Si(111):H (1 H per top Si) + 3.5 HF/nm², recoil ejection of SiF3 from the surface, SiF₃ group with 1 Si–Si back-bond and its Si at 0.93 Å below the outermost atom, launched as a whole along the outward normal, 1.15 nm² surface cell, T = 0 K by r²SCAN (remark: Bader's method divides the host's own bonds unreliably) → initial Bader charge of the Si recoil atom 2.10 e, mean Bader charge ⟨q_Si⟩ of its bonding partners before the recoil 0.20 e